First-principles data

At the r2SCAN+rVV10 level, Sc2GaTe (Cmcm) shows a shear modulus of 46 GPa and an E of 113 GPa. At the r2SCAN level, CuZnPdO4 (Imma) shows a net magnetization of 0.0 μB/atom. At the r2SCAN+rVV10 level, the (312) surface of Zn5SeS4 (I-4) shows an E_surf of 0.7 J/m². According to r2SCAN, the (100) Cr3Ir7 surface (Amm2) has an E_surf of 2.5 J/m². At the r2SCAN level, Fe5B2 (C2/c) (elements: metals) (remark: another defect is cheaper) shows an energy cost of the most favourable interchange of two atoms of different species of 3.19 eV. According to r2SCAN, Ti3PdO (I4/mcm) has a shear modulus of 58 GPa and an E of 156 GPa. According to PBEsol, Y2TiN3 (Immm) (remark: 94% if the elements aren't told apart) has a Wulff area fraction of the main facet family of 59 %. According to r2SCAN, Ta2CuGa3 (P63/mmc) has a shear modulus of 111 GPa and an E of 276 GPa. According to r2SCAN+rVV10, AgCdInS3 (I-42d) has a D_calc of 4.87 g/cm³, an E_hull (compound itself excluded from the hull) of 8 meV/atom and an energy of cohesion of 3.36 eV atom⁻¹. At the r2SCAN+rVV10 level, ZrNbB2 (Amm2) shows a shear modulus of 176 GPa and an E of 417 GPa. According to r2SCAN+rVV10, against HSE06's band edges, a vanadium-for-As substitution in GeAs2Se4 (R-3m) has a donor transition level below the conduction band minimum of 0.77 eV and an acceptor transition level relative to the valence band maximum of 0.33 eV. According to r2SCAN, the (11-1) Th2Ni5B4 surface (C2/m) (spin-paired calculation) has an E_surf of 2.0 J/m².